DFT results

r²SCAN+U predicts that Mn3O4H2 (I2_13) has a net magnetization μ₀M with unconstrained spin directions of 0.00 T and a resultant moment per magnetic site with spin orientations relaxed of 0.00 Bohr magnetons. r²SCAN gives Zn2InN (Pmc21) a V/N of 15.3 Å3/atom. r²SCAN+U gives the iron gallium oxide Fe21Ga7O40 (P-1) a density ρ of 5.12 g/cm³ and an energy relative to competing phases of 32 meV per atom. r²SCAN+rVV10 predicts that Zr2WSe7 (P1) has a heat of formation of -1.10 eV atom⁻¹.